First-principles data

Cu3AsS4 (I-42m), point defect Bi_As, 1-in-4 replacement
functional: rMS-RPBEl
remark: doubtful: it includes the strain energy of another functional's geometry
substitution energy: 0.32 eV

Sr3Sn2O7 (Cmcm), Te substituting for Sn, 1 in 4
functional: r2SCAN-L
remark: doubtful: it includes the strain energy of another functional's geometry
substitution energy: 3.20 eV

Mg2Rh9Zn (P4/mmm), point defect Ru_Rh (site 1 of 4), 1-in-36 replacement
functional: DFT-HSE06
substitution energy: 0.79 eV

ordered Cd0.5Zn0.5S (I-4m2), point defect In_Zn, 1-in-8 replacement
functional: AM05
remark: doubtful: it includes the strain energy of another functional's geometry
substitution energy: 1.08 eV

La3Te2S (P-3m1), point defect P_Te, 1-in-8 replacement
functional: r2SCAN+SOC
remark: doubtful: it includes the strain energy of another functional's geometry
substitution energy: -0.28 eV

La9Al3O2 (P-3m1), point defect C_O, 1-in-4 replacement
functional: SevenNet-0 (machine-learned potential)
substitution energy: 5.43 eV

As5P (Aem2), point defect Te_P, 1-in-6 replacement
functional: DFT-r2SCAN
remark: doubtful: it includes the strain energy of another functional's geometry
substitution energy: 0.61 eV

TiTa2Mo6 (P-31m), point defect Mn_Mo, 1-in-18 replacement
functional: r2SCAN+rVV10
substitution energy: 0.79 eV

In5GaAs6 (P3m1), point defect N_As (site 6 of 6), 1-in-18 replacement
functional: DFT-r2SCAN
substitution energy: 1.32 eV

Ba4SeTe3 (Pmmm), Sb substituting for Te (site 2 of 2), 1 in 12
functional: optB88-vdW
remark: doubtful: it includes the strain energy of another functional's geometry
substitution energy: 2.53 eV

BaAgGaGe2 (I-4m2), point defect Pb_Ga, 1-in-5 replacement
functional: BEEF-vdW
substitution energy: 0.60 eV

La3Al2O7 (I4/mmm), point defect Pb_Al, 1-in-8 replacement
functional: DFT-r2SCAN
substitution energy: 7.50 eV